Simulation summary

Formula & Symmetry & Case & Functional & Remark & Result \\
\hline
rutile (TiO2) & - & Zn-for-Ti substitution, charge -1, spin 1/2, about Cs symmetry, nucleus: Ti with 6 O at 1.92 to 2.03 Å, 4.52 Å from the atom with the most spin, mean of 2 alike & HSE06 & this charge is never the stable one & isotropic hyperfine parameter a for ⁴⁷Ti -0.31 MHz; ⁴⁷Ti anisotropic hyperfine coupling b (A∥ = a + 2b) -0.16 MHz; nuclear quadrupole coupling constant CQ of ⁴⁷Ti -18.7 MHz; asymmetry of the EFG tensor 0.31; integrated spin magnetization in the atom's Voronoi volume 0.000 electrons \\
SiH2 adsorbed on an IrSi(011) slab (axes b < a < c), Si-terminated and precovered with 15.3 Si per nm² & - & 1.57 nm² cell & optB88-vdW//rev-vdW-DF2 & the same calculation in rev-vdW-DF2 missed its lab check on clean surfaces; the surface itself rearranges; the layer is metastable & E_form using SiH4 gas and H2 gas as references -0.80 eV \\
amorphous-phase In2O3 & - & O atom (bonded to 4 In at 2.10 to 2.46 Å), defect-free, quenched sample 7 & HSE06 on r2SCAN geometries & such values missed their lab check; a learned potential made the glass & C_Q(¹⁷O) -2.89 MHz \\
monoclinic HfO2 & P21/c, monoclinic & Te-for-O substitution, charge +2, on the O site with 3 Hf at 2.04 to 2.14 Å, atom: Hf with 6 O at 2.02 to 2.44 Å and 1 Te at 2.60 Å, 2.5 Å from the defect & HSE06 ΔSCF on r2SCAN geometries & such values missed their lab check, which had only other elements; the frozen core may make Hf's shifts 10 to 20% too large & ΔEB(Hf 4f) relative to the perfect crystal 0.09 eV \\
additional C atom in a-W4N & - & mean over cells & r2SCAN on a learned potential's geometries & a learned potential made the glass & average hop distance along the lowest-barrier percolating path 1.5 Å \\
amorphous indium gallium oxide with an atomic In:Ga ratio of 1:2 & - & O atom (bonded to 1 In and 2 Ga; to 1 In and 3 Ga without the defect; 1.88 Å from the defect) at an O vacancy (charge +2; the missing O was bonded to 1 In and 2 Ga; nearest metals Ga at 2.0 Å, Ga at 2.3 Å, In at 2.5 Å, Ga at 2.9 Å and Ga at 3.1 Å) & HSE06 on r2SCAN geometries & such values missed their lab check; a learned potential made the glass & C_Q(¹⁷O) 5.67 MHz \\
elementary step Rh(cyclo[C(CH2)CHCHCHCH])(CHD)* → Rh(CHD)* + cyclo[C(CH2)CHCHCHCH]* over Rh(111) & - & chd: 1,3-cyclohexadiene & harmonic transition-state theory on r2SCAN+rVV10//rev-vdW-DF2 & the same calculation in rev-vdW-DF2 missed its lab check on barriers; an adsorbate's ring lies on the surface, and has nearly left its metal; no saddle, as the path falls straight to the products; the slab's lower magnetic state isn't used & log10(kf/s⁻¹) at 200 °C 10.8; log10(kf/s⁻¹) at 300 °C 11.1; log10(kf/s⁻¹) at 400 °C 11.4 \\
amorphous In-Zn oxide (In:Zn = 1:1) & - & O atom (bonded to 2 In and 2 Zn; 3.38 Å from the defect) at interstitial H (charge -1; as H on metal; nearest metals Zn at 1.7 Å, Zn at 1.8 Å, Zn at 2.8 Å, Zn at 3.1 Å and In at 3.5 Å) & HSE06 on r2SCAN geometries & such values missed their lab check; a learned potential made the glass; usually not the lowest form at this charge & C_Q(¹⁷O) 2.12 MHz \\
Si(100)-(2×1) with the dangling bond of every dimer atom saturated by one H & - & Mn atom (in C5H5Mn; bonded to 5 C, and to Si of the surface) of the adsorbed product of the step Si-H* + MnCp2 → Si-Mn(C5H5)* + CpH, coverage 0.85 per nm² & r2SCAN ΔSCF on r2SCAN+rVV10 geometries & not checked against measurements; the product may have lower forms; about the mean of a spin-split line; less sure for a transition metal in a compound & initial-state part of the Mn 2p3/2 shift (relative to Mn bonded to 8 C in gaseous Mn(MeCp)(CO)3) 0.26 eV \\
reactant complex of the gas-phase ligand exchange Co(tmeda)Cl2 + SiH2Cl2 → CoH(tmeda)Cl + SiHCl3 & - & quartet; tmeda: tetramethylethylenediamine & PW6B95-D3(BJ)//ωB97X-D3(BJ) & not checked against measurements & 298 K enthalpy referenced to the isolated reactants -26.4 kJ/mol \\
cubic Y2O3 & Ia-3 & Al on Y's site, on the Y site with 6 O neighbours at a mean 2.28 Å, net spin 2 μB at charge +2 and 1 μB at charge +1 & HISS & - & ΔQ (+2/+1) 2.73 amu^½ Å; largest atom displacement on changing charge state, +2/+1 0.16 Å \\
α-cristobalite SiO2(101) surface with a single-silanol density of 4.9 nm⁻² & - & reaction O-Sb(OEt)2* → O-Sb(OH)(OEt)* + CH2=CH2 (alkene elimination; following O-H* + Sb(OEt)3 → O-Sb(OEt)2* + EtOH; the grafted Sb is bonded to one O of the surface), 1.63 nm² cell & transition-state theory on RPBE//r2SCAN+rVV10 & not checked against measurements & common logarithm of the reaction rate constant over the barrier (s⁻¹) at T = 100 °C -12.1; common logarithm of the reaction rate constant over the barrier (s⁻¹) at T = 200 °C -6.8; common logarithm of the reaction rate constant over the barrier (s⁻¹) at T = 300 °C -3.4; common logarithm of the reaction rate constant over the barrier (s⁻¹) at T = 400 °C -0.9 \\
(0001)-oriented AlN with three-quarters of a monolayer of fluorine atoms, referenced to the topmost aluminum layer & - & B atom (bonded to 3 Cl, and to F of the surface) of intact adsorbed BCl3, coverage 1.00 per nm² & r2SCAN ΔSCF on r2SCAN+rVV10 geometries & its lab check passed, but had no case like this; the slab has an unscreened polarization field; the slab's own field lowers the top's lines by roughly 0.55 eV against the substrate's; a bond of the surface opens & BE(B 1s) relative to E_vac of the surface prior to adsorption (single-line experimental calibration) 200.46 eV \\
(111) surface of iridium with 25% of its fcc hollows occupied by oxygen in a 2×2 superstructure & - & Cl atom (in Cl4Ta; bonded to Ta, and to Ir of the surface; Cl-Ta 2.79 Å, Cl-surface Ir 2.37 Å) of reacted TaCl5 (split into Cl4Ta (on Ir and O) and Cl (on Ir)), coverage 0.98 per nm² & RPBE ΔSCF on r2SCAN+rVV10 geometries & not checked against measurements; other products may be lower & ΔEB(Cl 2p3/2) + Φ(adsorbate-free surface), relative to the average over 5 Cl bonded to Ta in gaseous TaCl5 -2.72 eV \\
freestanding Hf0.5Zr0.5O2 membrane with (-111) faces and 6 cation layers, derived from the monoclinic P21/c polymorph & - & Hf and Zr in alternate planes, with 2 H2O taken up on each face, doped with 2 Y for Hf and 1 O vacancy per 44 Å² cell, dopants in the second cation layer at the face with the higher vacuum level before doping & r2SCAN+rVV10 & not checked against measurements & average effective coordination number of Y 6.9; avg. bond length (Y) 2.308 Å; mean net atomic charge of Y from Bader analysis 2.25 e; shortest Y–Y distance 3.67 Å; closest Y-to-O-vacancy distance 3.48 Å; bond-vector change averaged over bonds far from the dopants 0.07 Å \\
MoO2I2* → MoO2I* + I* on Mo(111) & - & - & harmonic transition-state theory on rev-vdW-DF2 & this method missed its lab check on barriers; it probably has a faster way to split & common logarithm of the reaction probability per molecule striking the surface from the gas at 300 °C 0.0 \\
non-crystalline InGaZnO4 formed by cooling at 270 kelvin per picosecond & - & O atom (bonded to 1 In, 1 Ga and 1 Zn; 2.16 Å from the defect) at an O vacancy with one H 2.1 Å away (charge -1; as H on metal; the missing O was bonded to 1 Ga and 3 Zn; the metals nearest to the vacant site are Ga at 1.7 Å, Zn at 1.8 Å, Zn at 2.0 Å, Zn at 2.6 Å and Zn at 2.7 Å) & r2SCAN & not checked against measurements; a learned potential made the glass; it may ionize in a larger cell; metals trap two of the electrons, and in HSE06 such forms are almost never as stable as charge +1; includes a lasting rearrangement of the glass; without the cell's charged background, about 0.2 eV higher per unit of positive charge; with the core hole its sign may differ & O 1s binding energy shift in the initial-state approximation, relative to the O mean in the pristine film -0.33 eV; ΔEB(O 1s, initial state) with respect to the same site in the defect-free cell 0.29 eV \\
clean Al(111) surface & - & N atom (bonded to 2 C and Sn; one of 2 alike) of intact adsorbed Sn(NMe2)4, coverage 0.91 per nm² & r2SCAN ΔSCF on r2SCAN+rVV10 geometries & not checked against measurements; partly dissociated, with a bond stretched by over 18%; at best metastable, as a reacted form is lower & N 1s initial-state CLS (vs. N bonded to 2 C and Sn in gas-phase TDMASn, adsorbate-free surface work function added) 0.16 eV \\
reaction HCOOH* → HCO* + OH* on Ru(10-15) precovered with 2.4 Me-amd per nm² & - & 1.69 nm² cell, Me-amd: N,N'-dimethylacetamidinate & harmonic transition-state theory on rev-vdW-DF2 & this method missed its lab check on clean surfaces' barriers; an adsorbed state may be short-lived & log10 of the reverse reaction rate per site in s⁻¹ at unit coverages and 300 °C 0.5 \\
bare r-SnO2(110) (r = rutile) & - & reaction Sn(dmae)2* + Hdmae(g) → Sn(dmae)3* + H* (on O) (dmae = 2-dimethylaminoethoxide) at a top Sn atom (originally bonded to 5 O), 1.29 nm² cell & rev-vdW-DF2//r2SCAN+rVV10 & not checked against measurements; a state may be metastable; crowded by its periodic images; sensitive to the slab's thickness; the last uptake includes an O atom's return to its site & ΔE of ligand uptake -2.13 eV \\
amorphous indium gallium oxide with an atomic In:Ga ratio of 1:5 & - & O atom (bonded to 3 Ga at 1.88 to 1.95 Å), defect-free, quenched sample 4 & r2SCAN & such values missed their lab check; a learned potential made the glass & C_Q(¹⁷O) 3.12 MHz; asymmetry ηQ of the quadrupole coupling tensor 0.69 \\
[Cu(C6H6NO6)(H2O)2]⁻ dissolved in water & - & octahedral, doublet, ligand bound by 1 amine N and 3 carboxyl O; ligand, in any protonation state: nitrilotriacetate & B3LYP-D4/C-PCM with no outer waters & - & maximum harmonic vibrational wavenumber 3852 1/cm \\
bare Pt(111) & - & ordered monolayer of the carboxylic acid C19H38O2 (R-COOH → RCOO* + ½ H2, R = octadecyl) & optB88-vdW on rev-vdW-DF2 geometries & this kind of calculation missed its lab check & molecular areal density of lowest energy per molecule (candidates 3.75, 4.28 and 5) 4.28 molecules/nm² \\
bare Ni(111) surface & - & ordered monolayer of the thiol C6H6S (R-SH → RS* + ½ H2, R = phenyl), 4.81 molecules per nm², 2 per cell & BEEF-vdW on rev-vdW-DF2 geometries & not checked against measurements & average reaction energy per adsorbate (uncoated surface and gas as reference, negative = favourable) -1.32 eV; work function of the surface without the monolayer 5.28 eV \\